We ran r2SCAN meta-GGA on trigonal LiAgMgS2 [P3m1, No. 156] and found that its electron effective mass for density of states calculations is 0.23 mₑ, its electron effective mass in the lightest direction is 0.18 mₑ, its electron effective mass in the heaviest direction is 0.27 mₑ, its vertical energy gap from the conduction band edge to the next band up is 2.74 eV, its density of states effective mass of holes mdh is 4.14 mₑ and its mh* along the lightest direction is 0.59 mₑ. When trigonal CsAu3Se2 [P-3m1, No. 164] is calculated with r²SCAN+rVV10, the electron effective mass for density of states calculations is 0.73 mₑ, the electron effective mass in the lightest direction is 0.33 mₑ, the electron effective mass in the heaviest direction is 0.35 mₑ, the vertical energy gap from the conduction band edge to the next band up is 0.85 eV, the density of states effective mass of holes mdh is 1.09 mₑ and the mh* along the lightest direction is 0.48 mₑ. When tetragonal Ba8HfSn7O24 [P4/mmm, No. 123] is calculated with r2SCAN meta-GGA, the electron effective mass for density of states calculations is 0.24 mₑ, the electron effective mass in the lightest direction is 0.24 mₑ, the electron effective mass in the heaviest direction is 0.26 mₑ, the vertical energy gap from the conduction band edge to the next band up is 2.48 eV, the density of states effective mass of holes mdh is 6.03 mₑ and the mh* along the lightest direction is 1.74 mₑ. We ran r2SCAN meta-GGA on triclinic Si12O23 [P1, No. 1] and found that its electron effective mass for density of states calculations is 1.00 mₑ, its electron effective mass in the lightest direction is 0.36 mₑ, its vertical energy gap from the conduction band edge to the next band up is 0.77 eV, its density of states effective mass of holes mdh is 1.14 mₑ, its mh* along the lightest direction is 0.37 mₑ and its splitting between the top two valence bands at the VBM is 1.38 eV. We ran r²SCAN+rVV10 on tetragonal Tl5Se2Cl [P4/ncc, No. 130] and found that its electron effective mass for density of states calculations is 0.43 mₑ, its electron effective mass in the lightest direction is 0.30 mₑ, its electron effective mass in the heaviest direction is 0.48 mₑ, its vertical energy gap from the conduction band edge to the next band up is 0.24 eV, its density of states effective mass of holes mdh is 0.26 mₑ and its mh* along the lightest direction is 0.16 mₑ. We ran r²SCAN+rVV10 on chalcopyrite AgFeSe2 [I-42d, No. 122] and found that its electron effective mass for density of states calculations is 1.63 mₑ, its electron effective mass in the lightest direction is 1.19 mₑ, its electron effective mass in the heaviest direction is 1.91 mₑ, its vertical energy gap from the conduction band edge to the next band up is 0.18 eV, its density of states effective mass of holes mdh is 1.13 mₑ and its mh* along the lightest direction is 0.68 mₑ. When cubic K2AgSbS3 [P213, No. 198] is calculated with r2SCAN meta-GGA, the electron effective mass for density of states calculations is 5.60 mₑ, the electron effective mass in the lightest direction is 1.54 mₑ, the electron effective mass in the heaviest direction is 1.54 mₑ, the vertical energy gap from the conduction band edge to the next band up is 0.09 eV, the density of states effective mass of holes mdh is 12.55 mₑ and the mh* along the lightest direction is 10.22 mₑ. When tetragonal CuAlSn2P4 [I-4, No. 82] is calculated with r²SCAN+rVV10, the electron effective mass for density of states calculations is 0.70 mₑ, the electron effective mass in the lightest direction is 0.31 mₑ, the electron effective mass in the heaviest direction is 0.49 mₑ, the vertical energy gap from the conduction band edge to the next band up is 0.20 eV, the density of states effective mass of holes mdh is 1.00 mₑ and the mh* along the lightest direction is 0.37 mₑ. When monoclinic SrGa2Ge2O8 [P21/c, No. 14] is calculated with r2SCAN meta-GGA, the electron effective mass for density of states calculations is 0.41 mₑ, the electron effective mass in the lightest direction is 0.41 mₑ, the electron effective mass in the heaviest direction is 0.42 mₑ, the vertical energy gap from the conduction band edge to the next band up is 2.11 eV, the density of states effective mass of holes mdh is 6.93 mₑ and the mh* along the lightest direction is 4.50 mₑ. When monoclinic CuPt2S4 [P2/m, No. 10] is calculated with r2SCAN meta-GGA, the electron effective mass for density of states calculations is 0.337 mₑ, the electron effective mass in the lightest direction is 0.258 mₑ, the electron effective mass in the heaviest direction is 0.50 mₑ, the vertical energy gap from the conduction band edge to the next band up is 1.49 eV, the density of states effective mass of holes mdh is 0.972 mₑ and the mh* along the lightest direction is 0.377 mₑ. We ran r2SCAN meta-GGA on Ba2BiNbO6 [Fm-3m] and found that its electron effective mass for density of states calculations is 6.08 mₑ, its electron effective mass in the lightest direction is 2.37 mₑ, its electron effective mass in the heaviest direction is 2.37 mₑ, its vertical energy gap from the conduction band edge to the next band up is 0.17 eV, its density of states effective mass of holes mdh is 0.95 mₑ and its mh* along the lightest direction is 0.37 mₑ. We ran r2SCAN meta-GGA on orthorhombic La2SnS5 [Pbam, No. 55] and found that its electron effective mass for density of states calculations is 0.19 mₑ, its electron effective mass in the lightest direction is 0.21 mₑ, its electron effective mass in the heaviest direction is 0.22 mₑ, its vertical energy gap from the conduction band edge to the next band up is 0.93 eV, its density of states effective mass of holes mdh is 1.24 mₑ and its mh* along the lightest direction is 0.48 mₑ. We ran r²SCAN+rVV10 on rhombohedral Tl2SrSe2 [R-3m, No. 166] and found that its electron effective mass for density of states calculations is 1.54 mₑ, its electron effective mass in the lightest direction is 0.45 mₑ, its electron effective mass in the heaviest direction is 0.48 mₑ, its vertical energy gap from the conduction band edge to the next band up is 0.39 eV, its density of states effective mass of holes mdh is 0.36 mₑ and its mh* along the lightest direction is 0.26 mₑ. We ran r2SCAN meta-GGA on trigonal Cu2SnS2 [P-3m1, No. 164] and found that its electron effective mass for density of states calculations is 0.147 mₑ, its electron effective mass in the lightest direction is 0.13 mₑ, its electron effective mass in the heaviest direction is 0.265 mₑ, its vertical energy gap from the conduction band edge to the next band up is 1.91 eV, its density of states effective mass of holes mdh is 1.043 mₑ and its mh* along the lightest direction is 0.313 mₑ. We ran r²SCAN+rVV10 on tetragonal TlGe2IBr4 [I4/mcm, No. 140] and found that its electron effective mass for density of states calculations is 0.69 mₑ, its electron effective mass in the lightest direction is 0.16 mₑ, its electron effective mass in the heaviest direction is 36.05 mₑ, its vertical energy gap from the conduction band edge to the next band up is 0.96 eV, its density of states effective mass of holes mdh is 3.34 mₑ and its mh* along the lightest direction is 1.10 mₑ. We ran r2SCAN meta-GGA on monoclinic CaIn2O4 [Cm, No. 8] and found that its electron effective mass for density of states calculations is 0.267 mₑ, its electron effective mass in the lightest direction is 0.256 mₑ, its electron effective mass in the heaviest direction is 0.294 mₑ, its vertical energy gap from the conduction band edge to the next band up is 4.36 eV, its density of states effective mass of holes mdh is 8.455 mₑ and its mh* along the lightest direction is 1.972 mₑ.